Computed values

rev-vdW-DF2//r2SCAN+rVV10 gives the etch step (*Ge)SiCl3 + H2O(g) → *GeH + SiCl3(OH)(g) (H2O breaking the last Si-Ge back bond) on Ge(111) surface with each topmost Ge atom bonded to one H atom (1.25 nm² slab model) (remark: r2SCAN+rVV10 missed its lab check on barriers) an intrinsic activation barrier (referenced to the adsorbed reactants) of 1.51 eV, a transition state energy ETS referenced to the free reactants of 1.33 eV, a reverse activation barrier with respect to the adsorbed final state of 1.94 eV and an overall barrier height (greatest energy of any state above any preceding one, desorption steps included) of 1.51 eV.

r2SCAN+rVV10 predicts that the reaction N-H* + Ga(NMe2)3 → N-Ga(NMe2)2* + HNMe2 (first ligand exchange) on GaN(10-10) with NH₂ on every surface Ga and H on every surface N, one per atom (lateral cell area of 0.99 nm²) (remark: this method missed its lab check on barriers) has a transition-state energy relative to the adsorbed state of 0.77 eV, a relative energy of the transition state (zero = separated reactants) of -0.60 eV and an Eb,rev referenced to the adsorbed products of 0.24 eV.

r2SCAN+rVV10 predicts that the reaction Ga(C2H5)3(g) → Ga(C2H5)2* + C2H5* (dissociative adsorption; Ga(C2H5)2 goes to the In adatom and C2H5 to the In rest atom) at an adatom and the nearest rest atom (bare In and bare In) on In-adatom-stabilized clean InN(0001)-(2×2) surface (lateral cell area of 1.30 nm²) (remark: this method missed its lab check on barriers; a barrierless path may exist; a lower path may exist) has a transition-state energy relative to the adsorbed state of 0.26 eV, a relative energy of the transition state (zero = separated reactants) of -1.22 eV, an Ea,rev of 0.27 eV and an effective energy barrier (largest climb from any state to any later state on the path) of 0.26 eV.

rev-vdW-DF2//r2SCAN+rVV10 gives the reaction H2(g) + CH3* → H* + CH4(g) (exchange with a surface group; the molecule's H atom bonds to the surface group's C atom, and the rest of the molecule stays on the surface) at a surface In atom at the trench's edge on β2(2×4) InAs (001) slab with an otherwise bare surface (with an H-terminated As neighbour, 2.96 nm² supercell) (remark: not checked against measurements) a transition-state energy relative to the adsorbed state of 1.37 eV, a relative energy of the transition state (zero = separated reactants) of 1.30 eV, an Eb,rev referenced to the adsorbed products of 1.43 eV and an overall kinetic barrier for reaction and desorption (largest cumulative climb between any state and a later one) of 1.37 eV.

ωB97M-V//r2SCAN+rVV10 predicts that the reaction O-H* + InMe3 → O-InMe2* + CH4 (first ligand exchange) on GaAs(110) with OH on every surface Ga and H on every surface As, one per atom (lateral cell area of 1.35 nm²) (remark: r2SCAN+rVV10 missed its lab check on barriers) has a transition-state energy relative to the adsorbed state of 0.89 eV, a relative energy of the transition state (zero = separated reactants) of -0.21 eV and an Eb,rev referenced to the adsorbed products of 1.63 eV.

HSE06-D3(BJ)//r2SCAN+rVV10 with a CCSD(T) cluster correction gives the etch step (*O)3Si(OSi(CH3)3) + HF(g) + HF(g) → (*O)3SiF + HF(g) + Si(CH3)3(OH)(g) (HF replacing OSi(CH3)3, with a second HF as the proton's relay) on amorphous SiO₂ surface with OSiMe3 and OH coverages of 2.1 and 2.1 nm⁻², respectively (initial d(Si-O) = 1.59, 1.61, 1.65, 1.65 Å at the reacting Si, 1.59 Å bond broken, cell area 1.45 nm²) (remark: r2SCAN+rVV10 missed its lab check on barriers; one patch of a glass that a learned potential made; one site of one small amorphous model) an intrinsic activation barrier (referenced to the adsorbed reactants) of 1.21 eV, a transition state energy ETS referenced to the free reactants of 0.36 eV and an overall barrier height (greatest energy of any state above any preceding one, desorption steps included) of 1.21 eV.

HSE06-D3(BJ)//r2SCAN+rVV10 predicts that the etch step (*NH)(*O)SiF2 + HF(g) → (*NH)SiF3 + *OH (HF breaking the Si-O back bond; once the site has reacted with 1 HF) on amorphous Si₂N₂O with surface concentrations [NH₂] = 1.7 nm⁻², [OH] = 3.4 nm⁻² and [NH] = 3.4 nm⁻² (at the Si whose 1.62 Å bond ruptures, initially bound to F at 1.58 and 1.60 Å, O at 1.62 Å and N at 1.68 Å, lateral cell area 1.18 nm²) (remark: r2SCAN+rVV10 missed its lab check on barriers; a higher saddle may lie on the way; its edge-sharing tetrahedra may be unusually reactive; one patch of a glass that a learned potential made; one site of one small amorphous model; the surface is metastable, as it has a lower form) has an intrinsic activation barrier (referenced to the adsorbed reactants) of 2.00 eV, a transition state energy ETS referenced to the free reactants of 1.04 eV and an Ea,rev of 1.17 eV.

r2SCAN+rVV10 gives the etch step (*Si)(*SiH)SiI2 → the surface without it + SiI2(g) (SiI2 leaving; once the site has reacted with 1 HI) on Si(110) surface with each topmost Si atom bonded to one H atom (1.25 nm² slab model) (remark: this method missed its lab check on barriers) a ΔE‡ of 1.23 eV and a reverse activation barrier with respect to the adsorbed final state of 0.88 eV.

rev-vdW-DF2//r2SCAN+rVV10 gives the etch step (*Si)SiH3 → *SiH + SiH2(g) (SiH2 leaving; once the site has reacted with 2 H2) on H-terminated Si₀.₅Ge₀.₅(100)-(2×1) with one H per dimer atom (at the Si initially bonded to H at 1.48, 1.49 and 1.49 Å and to Si at 2.35 Å, breaking its 1.48 Å and 2.35 Å bonds, 1.22 nm² cell) (remark: r2SCAN+rVV10 missed its lab check on barriers; a lower path may exist; may include the relief of strain in an etched pit; no saddle was found; one random arrangement of the alloy) a ΔE‡ of 2.65 eV.

rev-vdW-DF2//r2SCAN+rVV10 predicts that the etch step (*N)2SiCl2 + HF(g) → (*N)SiCl2F + *NH (HF breaking the Si-N back bond; once the site has reacted with 1 HCl; the site also has a dative bond to *NH2) on β-phase Si₃N₄ (0001) surface functionalized with chlorine at 6.0 atoms/nm² and NH at 6.0 groups/nm² (1.50 nm² slab model) (remark: r2SCAN+rVV10 missed its lab check on barriers; a barrierless path may exist; includes the relief of any strain from the step before) has an intrinsic activation barrier (referenced to the adsorbed reactants) of 0.32 eV, a transition state energy ETS referenced to the free reactants of 0.47 eV and an overall reaction barrier, taken as the greatest climb from any state to one after it of 0.47 eV.

r2SCAN+rVV10 predicts that the reaction Se-Se + H2 → Se-H + H-Se of one molecule with one Se-Se bond in a-GeSe₂ (at the bond site of the lowest-energy saddle point identified) (remark: barely checked against measurements; a learned potential made the glass; probably about 0.2 eV too low, to judge by coupled cluster on molecules; a higher saddle may lie on the way) has a transition-state energy above the molecule's lowest state beside the bond of 0.97 eV.

rev-vdW-DF2//r2SCAN+rVV10 predicts that the etch step PF3(g) → F (on 1 Al) + PF2 (on 2 Al and 1 O) (PF3 breaking its P-F bond) on bare α-Al2O3(1-102) (1.22 nm² cell) (remark: not checked against measurements; the path starts from an adduct; the saddle covers only a later part of the step) has an activation energy relative to the start of the reaction path of 0.00 eV and a transition state energy ETS referenced to the free reactants of -1.80 eV.

r2SCAN+rVV10 predicts that the reaction Sn-O + NH3 → Sn-NH2 + H-O of one molecule with one Sn-O bond in a-ZnSnO₃ (at the bond site of the lowest-energy saddle point identified) (remark: barely checked against measurements; a learned potential made the glass; probably about 0.2 eV too low, to judge by coupled cluster on molecules; the search is unsure in glasses with a metal; the attacked bond doesn't fully break; a higher saddle may lie on the way) has a transition-state energy above the molecule's lowest state beside the bond of 0.54 eV.

HSE06-D3(BJ)//r2SCAN+rVV10 gives the etch step *GeF + HCl(g) → *GeF-Cl + H (on 1 O) (HCl splitting its H-Cl bond) on fluorinated rutile GeO₂(110) with 5.6 terminal and 5.6 bridging F per nm² (1.07 nm² slab model) (remark: not checked against measurements; other bonds change too; sensitive to the slab's thickness) an intrinsic activation barrier (referenced to the adsorbed reactants) of 2.82 eV, a transition state energy ETS referenced to the free reactants of 2.56 eV and an Ea,rev of 1.04 eV.

ωB97M-V//r2SCAN+rVV10 predicts that the ligand transfer F* + CH3COCl → Cl* + CH3COF, which hands Cl to a top Ga atom (originally bonded to 3 F and 2 O) on fluorinated β-Ga₂O₃ (010) surface with an F coverage of 11.6 nm⁻² (A = 1.37 nm² per surface cell) (remark: r2SCAN+rVV10 missed its lab check on barriers; a lower path may exist; the barrier may be largely the molecule's release from another site; the saddle covers only part of the step; the surface is metastable, as it has a lower form) has a ΔE‡ relative to the adsorbed state of 0.31 eV and an apparent activation barrier relative to the separated reactants of -0.89 eV.

rev-vdW-DF2//r2SCAN+rVV10 predicts that the reaction O-H* + GaMe3 → O-GaMe2* + CH4 (first ligand exchange) on OH-covered bixbyite In₂O₃(111), bridging OH site density 3.4 per nm² (lateral cell area of 1.78 nm²) (remark: r2SCAN+rVV10 missed its lab check on barriers; a higher saddle may lie on the way) has a transition-state energy relative to the adsorbed state of 0.75 eV, a relative energy of the transition state (zero = separated reactants) of -0.39 eV, a reverse barrier from an intermediate of 1.45 eV and an overall kinetic barrier for reaction and desorption (largest cumulative climb between any state and a later one) of 0.75 eV.

r2SCAN+rVV10 gives the reaction C2H5* + H* → C2H6(g) (recombinative desorption) at two top atoms that face each other across a trough (Ga-C2H5 and P-H) on otherwise clean GaP(110) (1.25 nm² cell) (remark: this method missed its lab check on barriers) an activation energy Ea of 1.18 eV and a reverse activation barrier Ea,r with respect to the adsorbed products of 1.70 eV.

HSE06-D3(BJ)//r2SCAN+rVV10 predicts that the reaction O-H* + GaMe3 → O-GaMe2* + CH4 (first ligand exchange) on hydroxylated monoclinic HfO2(-111), with 2.3 terminal OH, 2.3 bridging OH and 2.3 H2O per nm² (1.31 nm² cell) (remark: r2SCAN+rVV10 missed its lab check on barriers; other bonds change too) has a transition-state energy relative to the adsorbed state of 0.73 eV and an overall kinetic barrier for reaction and desorption (largest cumulative climb between any state and a later one) of 0.73 eV.

RPBE//r2SCAN+rVV10 predicts that the etch step SF6(g) → 2 F (each on 2 Ru) + SF4 (on 1 Ru), where the SF4 is held only through its F, with no bond from its S to the surface (SF6 breaking its S-F bond) on clean Ru(10-10) surface (A = 0.92 nm² per surface cell) (remark: not checked against measurements; its electronic state is in doubt; r2SCAN+rVV10's magnetism here may be an artefact) has a ΔE‡ relative to the adsorbed state of 0.05 eV, an apparent activation barrier relative to the separated reactants of 0.31 eV, a reverse reaction barrier of 2.79 eV and an overall activation barrier (maximum energy increase from any state to a subsequent one) of 0.31 eV.

RPBE//r2SCAN+rVV10 gives the reaction O-H* + GaMe3 → O-GaMe2* + CH4 (first ligand exchange) on amorphous InGaZnO4 with 6.9 OH per nm² (1.16 nm² cell) (remark: r2SCAN+rVV10 missed its lab check on barriers; one patch of a glass that a learned potential made) a transition-state energy above the adsorbed reactants of 0.65 eV, a transition state energy ETS referenced to the non-interacting reactants of 0.41 eV and a reverse activation barrier Ea,r with respect to the adsorbed products of 1.66 eV.

ωB97M-V//r2SCAN+rVV10 predicts that the reaction O-Ti(C5Me5)(OMe)2* + H2O → O-Ti(C5Me5)(OH)(OMe)* + MeOH (co-reactant's ligand exchange; following O-H* + Ti(C5Me5)(OMe)3 → O-Ti(C5Me5)(OMe)2* + MeOH; the grafted Ti is bonded to one O of the surface) on hydroxylated anatase TiO2(001), with 4.7 terminal OH per nm² (1.28 nm² cell) (remark: r2SCAN+rVV10 missed its lab check on barriers) has a transition-state energy relative to the adsorbed state of 0.80 eV, a relative energy of the transition state (zero = separated reactants) of -0.05 eV, an Eb,rev referenced to the adsorbed products of 0.20 eV and an overall kinetic barrier for reaction and desorption (largest cumulative climb between any state and a later one) of 0.81 eV.

RPBE//r2SCAN+rVV10 predicts that the reaction H* + H* → H2(g) (recombinative desorption) at two bonded surface atoms (B-H and N-H) on GaN (10-10) surface, otherwise clean (lateral cell area of 1.32 nm²) (remark: r2SCAN+rVV10 missed its lab check on barriers) has a barrier height of 2.00 eV and an Eb,rev referenced to the adsorbed products of 1.48 eV.